- LaCoNiAs2 (I-4m2), -3% uniaxial strain along [001], other dimensions held: PBEsol+SOC electronic DOS in a window of about ±0.2 eV centered on the Fermi energy 0.826 states/eV per atom, largest on-site spin moment 0.388 μ_B, highest atom-resolved orbital moment mL in absolute value 0.053 μ_B
- ScZrTi2As2 (#107): r2SCAN electronic DOS in a window of about ±0.2 eV centered on the Fermi energy 0.661 states/eV per atom
- Ta2ZrC2Si (#107): r2SCAN electronic DOS in a window of about ±0.2 eV centered on the Fermi energy 0.304 states/eV per atom
- LaYCo (#71): r2SCAN (remark: doubtful: the average over energy may be far from the value at the Fermi level itself, and can even change the other way) electronic DOS in a window of about ±0.2 eV centered on the Fermi energy 0.830 states/eV per atom
- ZrPd2Ga (#225): HSE06 electronic DOS in a window of about ±0.2 eV centered on the Fermi energy 0.495 states/eV per atom, Fermi-surface average of vF 5.349 10⁵ m/s
- IrPt (#51), on the lattice of CoPt: r2SCAN-L electronic DOS in a window of about ±0.2 eV centered on the Fermi energy 1.443 states/eV per atom
- Au2In3 (#164), on the lattice of Ir2In3: r2SCAN electronic DOS in a window of about ±0.2 eV centered on the Fermi energy 0.324 states/eV per atom, Drude plasma energy ħω_p averaged over directions 7.105 eV, ωp (basal plane) 7.147 eV, unscreened plasma frequency along c 7.020 eV, direction-averaged ρλ 11.08 10⁻¹⁶ Ω m², in-plane ρλ product 11.46 10⁻¹⁶ Ω m²
- ZrMo2C (#65): vdW-DF-cx electronic DOS in a window of about ±0.2 eV centered on the Fermi energy 0.855 states/eV per atom, Fermi-surface average of vF 3.253 10⁵ m/s
- Ta2Nb2CN (P-3m1): WC electronic DOS in a window of about ±0.2 eV centered on the Fermi energy 0.377 states/eV per atom
- Ti2HfCN2 (I4/mmm): optB88-vdW electronic DOS in a window of about ±0.2 eV centered on the Fermi energy 0.387 states/eV per atom
- HfPdNi (#107): r2SCAN+rVV10 electronic DOS in a window of about ±0.2 eV centered on the Fermi energy 0.666 states/eV per atom, Fermi-surface average of vF 3.853 10⁵ m/s, Drude plasma energy ħω_p averaged over directions 4.775 eV, ωp (basal plane) 5.333 eV, unscreened plasma frequency along c 3.394 eV, direction-averaged ρλ 10.32 10⁻¹⁶ Ω m²
- Ti3Te (#63): HSE06 electronic DOS in a window of about ±0.2 eV centered on the Fermi energy 0.395 states/eV per atom
- RuRh3 (#47): PBEsol electronic DOS in a window of about ±0.2 eV centered on the Fermi energy 1.153 states/eV per atom, G_Hill 191.7 GPa, aggregate Young's modulus Y (VRH) 476.8 GPa, VRH Poisson's ratio 0.243, polycrystalline P-wave velocity 6.685 km s⁻¹, transverse wave speed cT in a polycrystalline solid 3.893 km s⁻¹
- LaLuS2 (#160): LDA (VWN) electronic DOS in a window of about ±0.2 eV centered on the Fermi energy 0.340 states/eV per atom
- YCuMnGe2 (I-4m2), +1.5% uniaxial strain along [110]: HISS electronic DOS in a window of about ±0.2 eV centered on the Fermi energy 0.306 states/eV per atom, near-EF spin polarization -49.73 %, largest on-site spin moment 4.224 μ_B, energy relative to the unstrained structure 1.570 meV/atom, uniaxial stress (tension positive) 1.857 GPa
- SrMg2Sn2 (#139): optB86b-vdW electronic DOS in a window of about ±0.2 eV centered on the Fermi energy 0.425 states/eV per atom
- Lu2PbF2 (#166): rVV10 electronic DOS in a window of about ±0.2 eV centered on the Fermi energy 0.493 states/eV per atom, c11 61.52 GPa, c12 13.75 GPa, c13 26.87 GPa, c33 42.89 GPa, c44 5.11 GPa
- Ti6Ga2C (#123), -1% uniaxial strain along [001]: rMS-RPBEl electronic DOS in a window of about ±0.2 eV centered on the Fermi energy 0.972 states/eV per atom
- LaYAgZn (#216): LDA electronic DOS in a window of about ±0.2 eV centered on the Fermi energy 1.087 states/eV per atom, Fermi-surface average of vF 2.981 10⁵ m/s
- ScTaP2 (#166): LDA electronic DOS in a window of about ±0.2 eV centered on the Fermi energy 0.376 states/eV per atom, Fermi-surface average of vF 5.109 10⁵ m/s
- C49 HfSi2 (Cmcm): AM05 electronic DOS in a window of about ±0.2 eV centered on the Fermi energy 0.230 states/eV per atom
- MgLa3Y2 (#123): optB88-vdW electronic DOS in a window of about ±0.2 eV centered on the Fermi energy 1.462 states/eV per atom
- CuZnSb (#63): r2SCAN (remark: doubtful) electronic DOS in a window of about ±0.2 eV centered on the Fermi energy 0.265 states/eV per atom
- YScCuAg (#216): PBEsol electronic DOS in a window of about ±0.2 eV centered on the Fermi energy 0.678 states/eV per atom, Fermi-surface average of vF 4.436 10⁵ m/s, Drude plasma energy ħω_p averaged over directions 4.658 eV, direction-averaged ρλ 11.79 10⁻¹⁶ Ω m²